DFT results

- organosilicate glass (SiCOH) with CH3/Si = 1/3 (Si30C10O55H30 model), one Kr atom, single-cell bottleneck, center-to-nearest-atom distance 1.52 Å in the pristine glass, closest approach 2.78 Å between Kr and H: r2SCAN+rVV10 (remark: not checked against measurements; the glass is a bond-switching model) ETS − E_gas for permeation (TS: highest point of the easiest path through the glass, gas: free-gas reference state) 0.10 eV, percolation barrier for diffusion through the glass, measured from the deepest site 0.36 eV, zero-point energy correction to the permeation barrier 0.01 eV
- amorphous SiO2 with 4.1 OH per nm², reaction O-[C3H9Si]* + Ru(EtCp)2 → O-Ru(EtCp)* + [C3H9Si]EtCp (Ru(EtCp)2 = bis(ethylcyclopentadienyl)ruthenium) at a full inhibitor layer of (dimethylamino)trimethylsilane (bound by SiMe3(NMe2) + H* → SiC3H9* + C2H7N; 2.8 per nm²), less one molecule per cell,, 1.45 nm² cell: rev-vdW-DF2//r2SCAN+rVV10 (remark: not checked against measurements; one patch of a glass that a learned potential made; the separated products may be too high; the slab has a lower form) net reaction energy with reactants and products at infinite separation 3.70 eV
- isolated neutral W–Bi diatomic system, lowest-energy state found, zero impact parameter, as a function of c.m. collision energy: scalar-relativistic MP2 (remark: not checked against measurements) r_min at 300 eV 1.040 Å
- amorphous Ga-Zn oxide (Ga:Zn = 2:1), O atom (bonded to 1 Ga and 2 Zn; 2.35 Å from the defect) at interstitial H (charge -1; as a hydroxyl; nearest metals Ga at 2.5 Å, Ga at 2.5 Å, Zn at 2.6 Å, Zn at 2.7 Å and Ga at 3.1 Å): LAK on r2SCAN geometries (remark: such values missed their lab check; a learned potential made the glass; metals trap two of the electrons, and in HSE06 such forms are almost never as stable as charge +1; includes a lasting rearrangement of the glass; the sign means little, as η is near 1) oxygen-17 quadrupolar coupling C_Q 4.40 MHz
- PtAl2 in Fm-3m, O migration by the interstitial mechanism, under 1 bar of O2, as if the solution stayed dilute and no compound formed: r2SCAN + harmonic transition-state theory (remark: not checked against measurements; a lower, broken-up form of the interstitial isn't counted; beyond the dilute limit, so only a formal value) log10 permeability in atoms/(m·s) at 100 °C 37.6, log10 permeability in atoms/(m·s) at 400 °C 28.8, log10 permeability in atoms/(m·s) at 800 °C 24.9
- ZnO, substitutional As on the Zn site (As_Zn), charge +2, spin 1/2, about C3v symmetry, nucleus: Zn with 4 O at 1.94 to 2.16 Å, 3.35 Å from the atom with the most spin, mean of 3 alike: r2SCAN on HSE06 geometries (remark: this charge is never the stable one) quadrupole coupling constant of ⁶⁷Zn 28.1 MHz, integrated spin magnetization in the atom's Voronoi volume 0.004 electrons
- polar orthorhombic HfO2 (space group 29) with a cation-site Sn fraction of 18.8%, fully relaxed, single Hf26Sn6O64 SQS: r2SCAN+rVV10 Sn effective coordination number 6.4, average bond length of Sn 2.109 Å, Hf effective coordination number 6.7, average bond length of Hf 2.130 Å, O effective coordination number 3.4, average bond length of O 2.126 Å
- thermal ALD of Mo on Mo(110) from Mo(PhMe)2, then O2, then H2, doses: 10 Pa for 2 s then 100 Pa for 10 s then 100 Pa for 10 s, with 5 s purges: a mean-field microkinetic model on rev-vdW-DF2 (worse than guessing on published processes) (remark: this model missed its lab check; depends on steps whose barriers are unknown; the model has no sink for the precursor's carbon, so any that stays limits growth; saturation is unsure, as dense layers rebuild the surface; self-limited growth, with solid MoO2 favoured) net Mo gain per ALD cycle at a substrate temperature of 300 °C 1.1 atoms/nm²
- the gas-phase reaction BMe2(vinyl) → BMe2 + vinyl: PBE0-D3(BJ) (remark: not checked against measurements) bond dissociation enthalpy, ΔH_298 462.1 kJ/mol, reaction entropy change at 298 K, 1 bar 181 J/(mol K)
- non-crystalline In–Ga–Zn oxide with [In]:[Ga]:[Zn] = 10:1:1, In atom (bonded to 5 O; 3.08 Å from the defect) at an O vacancy (charge 0; the missing O was bonded to 3 In; nearest metals In at 1.7 Å, In at 2.1 Å, In at 2.1 Å, In at 3.1 Å and In at 3.6 Å): LAK on r2SCAN geometries (remark: such values missed their lab check, which had only other elements; a learned potential made the glass; the sign means little, as η is near 1) quadrupole coupling constant C_Q of ¹¹⁵In -190 MHz
- the aqueous cleavage of the Si-N bond of Si(NH2)2F-N(SiH3)2 (a cluster model of silicon nitride) by water, 3 further explicit waters, in pure water, an alternative to the lowest path found, associative path: r2SCAN-D4/SMD//B3LYP-D4 (remark: this method missed its lab check; ωB97M-V's Si-N barriers are far below those from measured etch rates) overall free-energy barrier ΔG‡ (25 °C, largest climb from the reactants or any earlier minimum) 66.3 kJ/mol
- gaseous P(vinyl)⁺, doublet, rearranged, cation of: vinylphosphorus: ωB97X-D3(BJ) net atomic charge of phosphorus in the Hirshfeld scheme 0.59 e, unpaired spin population on phosphorus from Hirshfeld analysis 0.92
- Mo4 cluster adsorbed on clean RuAl(110), most stable isomer lying flat on the surface: PBEsol shortest Mo-Mo distance in the cluster 2.40 Å, nearest-neighbour distance to surface Ru 2.44 Å, cluster net charge from Bader analysis 0.20 e, cluster net spin magnetic moment from Hirshfeld analysis 1.2 Bohr magnetons, E_adh, frozen free-cluster reference (positive = bound) 12.63 eV
- orthorhombic Pbcn HfO2, epitaxial constraint: polar phase (111), biaxial strain +3%, orientation chosen by lowest energy for this phase: r2SCAN+rVV10 (remark: not checked against measurements) pseudocubic short-axis length 5.002 Å, intermediate pseudocubic lattice constant 5.204 Å, pseudocubic long-axis length 5.571 Å
- hydrogen-passivated Si(100)-2×1 surface with a single H on every dimer atom, F atom (in FN; bonded to N) of reacted NF3 (split into FN (on Si) and 2 × F (on Si)), surface coverage 0.85 nm⁻²: r2SCAN+rVV10 (remark: other products may be lower) interatomic distance between bonded F and N atoms 1.47 Å, height relative to the topmost heavy atom of the surface before adsorption 1.1 Å
- *TiF4 + *AlI2 → *AlFI2 + *TiF3 on Al-terminated Al3Ti(110): RPBE//rev-vdW-DF2 (remark: this method puts whole depositions too far uphill) ΔE of reaction with adsorbates at infinite separation 0.46 eV
- rhombohedral B13N2: rev-vdW-DF2 (remark: has imaginary modes; only collinear orders in a small cell were searched) total magnetization per formula unit 0.88 Bohr magnetons, maximum atomic magnetic moment μ_max 0.35 Bohr magnetons
- a free-standing (10-10) film of 12 cation layers cut from α (corundum, R-3c) Al2O3, indexed on a 4.8 × 4.8 × 13.0 Å cell, with 6 HF taken up on each face per 62 Å² cell: r2SCAN+rVV10 (remark: not checked against measurements) surface energy σ (mean of both faces, relative to the crystal and free HF at 0 K) -1.08 J m⁻², 0 K formation energy E_f relative to bulk corundum (R-3c) and HF(g) -173.1 meV per cation, average adsorption energy E_ads per HF molecule, referenced to the clean slab (negative if favourable) -2.396 eV
- 3C-SiC crystal (F-43m) with 3.0×10²¹ antimony atoms per cubic centimeter incorporated on 6.25% of its carbon sites, periodic dopants in charge state q = 0, undoped lattice parameters from r2SCAN, w/o SOC: TASK on r2SCAN geometries (remark: the same calculation in HSE06 missed its lab check; the mass is rough, as the band is strongly mixed) electron optical effective mass 0.375 m0, unscreened plasma frequency 3.33 eV
- Al(CH3) on Cu(111), supercell area of 0.9 nm²: rev-vdW-DF2 (remark: not checked against measurements; the surface itself rearranges; at best metastable in rev-vdW-DF2) mean reaction energy per adsorbate for forming the adlayer from Al(s), CH4(g) and H2(g), at 12.2 nm⁻² 0.59 eV
- AlH(CH3)2 adsorbed on Al-terminated θ-CuAl2(001) precovered with 15.7 Al per nm², supercell area of 1.46 nm²: rev-vdW-DF2 net charge of the adsorbed species by Bader analysis -0.23 e, adsorbate-induced work function change 0.01 eV, highest harmonic wavenumber of the adsorbate 2994 cm^-1
- clean (110) surface of tungsten, reaction [C2H3O2]* + HfCpCl3 → Cl* + [C2H3O2]Hf(C5H5)Cl2* (HfCpCl3 = trichloro(cyclopentadienyl)hafnium) at a full inhibitor layer of acetic acid (bound by AcOH → C2H3O2* + ½ H2; 7.4 per nm²), less one molecule per cell,, surface cell area 1.48 nm²: r2SCAN+rVV10 (remark: an unconfirmed saddle) TS bond length of the reacting Hf–O pair 1.99 Å, TS bond length of the reacting Hf–Cl pair 3.15 Å, TS bond length of the reacting Cl–W pair 3.78 Å
- the gas-phase dissociative electron attachment e⁻ + Zr(NMe2)(OH)2 → Zr(NMe2)(OH)⁻ + OH: ωB97M-V//ωB97X-D3(BJ) (remark: not checked against measurements) thermochemical onset at 0 K 5.22 eV
- InGaZnO4 in P2/m, missing Ga atom (V_Ga), ordered cation arrangement, net magnetization 1 μB (q = -2), 0 μB (q = -3): r2SCAN (remark: one charge is never the lowest (negative U); the same atoms are lower as another defect; less sure for a partly filled level; such barriers missed their lab check, and real ones can be far lower) classical e⁻ capture barrier (CCD curve crossing, q_initial = -2) 0.08 eV, Marcus barrier for conduction-band electron capture by the -2 charge state 0.11 eV, hole capture barrier from Marcus theory (initial charge state -3) 0.21 eV